With optB88-vdW//r²SCAN+rVV10, we obtain for Mo(CO)6 adsorbed on a full inhibitor layer of bis(dimethylamino)dimethylsilane (bound by SiMe2(NMe2)2 → SiC6H17N2* + ½ H2; 2.0 per nm²), less one molecule per cell, on bare Mo(110) surface (slab cell with a surface area of 1.54 nm²) (remark: not checked against measurements) a molecular adsorption energy (negative if bound) of -0.75 eV.

Calculations on (1,3-cyclohexadiene)(p-cymene)ruthenium adsorbed on a full inhibitor layer of aniline (bound by aniline → C6H6N* + ½ H2; 1.9 per nm²), less one molecule per cell, on bare Ru(0001) (1.57 nm² cell) with rev-vdW-DF2//r²SCAN+rVV10 (remark: not checked against measurements; crowded by its periodic images) yield a molecular adsorption energy (negative if bound) of -2.13 eV.

Calculations on (cyclopentadienyl)tris(dimethylamido)hafnium adsorbed on a full inhibitor layer of acetic acid (bound by AcOH + OH* → C2H3O2* + H2O; 3.4 per nm²), less one molecule per cell, on amorphous SiO$_2$ with 4.1 OH/nm² (slab cell with a surface area of 1.45 nm²) with r²SCAN+rVV10 (remark: not checked against measurements; one patch of a glass that a learned potential made; the slab has a lower form) yield a molecular adsorption energy (negative if bound) of -0.92 eV.

With r²SCAN+rVV10, we obtain for acetylacetone (enol) adsorbed on bare W(110) (1.13 nm² cell) a molecular adsorption energy (negative if bound) of -3.12 eV.

Calculations on H2O adsorbed on a full inhibitor layer of acetic acid (bound by AcOH → C2H3O2* + ½ H2; 5.6 per nm²) on bare TiN(100) (1.78 nm² cell) with optB88-vdW//r²SCAN+rVV10 (remark: r2SCAN+rVV10 missed its lab check on layers' densities and losses) yield a molecular adsorption energy (negative if bound) of -0.70 eV.

With rev-vdW-DF2//r²SCAN+rVV10, we obtain for bis(ethylcyclopentadienyl)ruthenium adsorbed on a full inhibitor layer of acetylacetone (enol) (bound by Hacac + OH* → C5H7O2* + H2O; 3.3 per nm²), less one molecule per cell, on amorphous HfO$_2$ with 6.7 OH/nm² (slab cell with a surface area of 1.19 nm²) (remark: not checked against measurements; crowded by its periodic images; one patch of a glass that a learned potential made) a molecular adsorption energy (negative if bound) of -0.71 eV.

With r²SCAN+rVV10, we obtain for HfCl4 adsorbed on a full inhibitor layer of aniline (bound by aniline + OH* → C6H6N* + H2O; 4.2 per nm²), less one molecule per cell, on Cu$_2$O(100) with 5.6 bridging OH per 100 Å² (model for the native oxide on copper) (slab cell with a surface area of 1.43 nm²) (remark: not checked against measurements) a molecular adsorption energy (negative if bound) of -1.39 eV.

With HSE06-D3(BJ)//r²SCAN+rVV10, we obtain for Mo(CO)6 adsorbed on a full inhibitor layer of 2,2,6,6-tetramethyl-3,5-heptanedione (enol) (bound by Hthd + NH2* → C11H19O2* + NH3; 1.7 per nm²) on a-Si$_3$N$_4$ with an areal density of 4.3 per nm² for NH$_2$ and 4.3 per nm² for NH (slab cell with a surface area of 1.16 nm²) (remark: not checked against measurements; one patch of a glass that a learned potential made; the slab has a lower form) a molecular adsorption energy (negative if bound) of -0.45 eV.

With rev-vdW-DF2//r²SCAN+rVV10, we obtain for (dimethylamino)trimethylsilane adsorbed on a-Al$_2$O$_3$ with 7.2 F/nm² (slab cell with a surface area of 1.11 nm²) (remark: not checked against measurements; one patch of a glass that a learned potential made; the slab has a lower form) a molecular adsorption energy (negative if bound) of -1.76 eV.

Calculations on bis(ethylcyclopentadienyl)ruthenium adsorbed on a full inhibitor layer of hexanethiol (bound by HexSH → C6H13S* + ½ H2; 6.1 per nm²), less one molecule per cell, on bare Cu(111) surface (slab cell with a surface area of 1.48 nm²) with rev-vdW-DF2//r²SCAN+rVV10 (remark: not checked against measurements) yield a molecular adsorption energy (negative if bound) of -0.54 eV.